r2SCAN+U+rVV10 gives Mo3SeCl7 (Cm) a net moment of 0.00 μB/atom.

r2SCAN+rVV10 predicts that ordered InSb0.75P0.25 (#25) has a volume of 32.1 Å³/atom.

r2SCAN+rVV10 gives Ag2Br6Cs2Pb (#12) a hole mass (at 6° from c) of 0.80 m_e, a hole mass (along b) of 1.2 m_e and a hole mass (at 6° from the normal to the bc plane) of 2.0 m_e.

r2SCAN gives CuNiPd6 (#123) an electrons per atom (filled shells, Ni 3d) of 8.7, a band centre from the Fermi level (filled shells, Ni 3d) of -2.06 eV, an electrons per atom (filled shells, Pd 4d) of 9.3, a band centre from the Fermi level (filled shells, Pd 4d) of -2.77 eV, an electrons per atom (filled shells, Cu 3d) of 9.8 and a band centre from the Fermi level (filled shells, Cu 3d) of -2.05 eV.